Computed values

gas-phase reaction FeI3 → FeI2 + I / PBE0-D3(BJ) / Fe-L bond length in the reactant (L = leaving ligand, bound through I): 2.462 Å / total WMBO to the leaving ligand: 0.87 / relaxed force constant of the bond that breaks: 169 N/m / atoms-in-molecules (AIM) charge on the leaving ligand in the reactant: -0.38 e / electronic dissociation energy to unrelaxed fragments: 196 kJ/mol
the aqueous oxidation of the Si-H bond of Si(GeH3)2(OH)-H (a cluster model of SiGe) by peracetic acid, 3 further explicit waters, etchant at 1 mol/L, multistep oxidation / LC-ωPBE-D3(BJ)/SMD//B3LYP-D4 (remark: this method missed its lab check) / Δ‡G at 25 °C (greatest increase from the reactants or any preceding local minimum): 117.1 kJ/mol / log₁₀(k_TST/s⁻¹) per bond (25 °C, [etchant] = 1 M): -7.7
additional magnesium atom in the amorphous GeO2 matrix, Fermi level at mid-gap / DD-PBE0 on r²SCAN geometries (remark: not checked against measurements; a learned potential made the glass) / energetically favoured charge state: 2 e
gas-phase reaction SiCl(CH3)3 + SiH(NH2)3 → SiH(CH3)3 + SiCl(NH2)3, second reactant: a molecular model of a hydride on nitride; surface modeled: silicon nitride / ωB97M-V//ωB97X-D3(BJ) / Eckart tunneling correction factor for the highest transition state at 100 °C: 1 / Eckart tunneling correction factor for the highest transition state at 200 °C: 1 / Eckart tunneling correction factor for the highest transition state at 300 °C: 1 / Eckart tunneling correction factor for the highest transition state at 400 °C: 1
baddeleyite-type HfO2, Sn_Hf-v_O pair, on the O site with 3 Hf neighbours at a mean 2.08 Å, net spin 1 μB at charge +1 and 0 μB at charge 0 / DD-r²SCAN (remark: one charge is never the lowest (negative U); such values missed their lab check) / vertical emission energy for radiative capture of an electron by the defect in charge state +1: 1.91 eV / E_opt (vertical), electron photoionization to the conduction band from charge 0: 4.73 eV
zinc-blende GaAs in F-43m, C on As's site / DD-RSH-CAM (remark: this method missed its lab check) / most positive thermodynamically stable charge state: 0.00 e / lower limit of the stable charge states: -1 e
4H-SiC in P63mc, Be_Si center, 4H polytype, hexagonal (h) Si site, charge -2, no free-carrier scattering, 1e20 defects/cm³, averaged over directions / PBEsol (partly with r²SCAN force constants) + T-matrix and Boltzmann transport (remark: the same calculation in r2SCAN missed its lab check on dopants that give free carriers; the defect's scattering is probably a little low; the change in the bonds probably reaches beyond the atoms calculated) / lattice thermal conductivity κL at 200 K: 639 W/m-K / lattice thermal conductivity κL at 400 K: 222 W/m-K / lattice thermal conductivity κL at 600 K: 136 W/m-K
TiSi2 in Cmcm / PBEsol on rescaled r²SCAN geometries / E_form: -0.7 eV/atom; vs experimental value: TiSi2 (orthorhombic, Fddd): formation enthalpy = -42.9 kcal/mol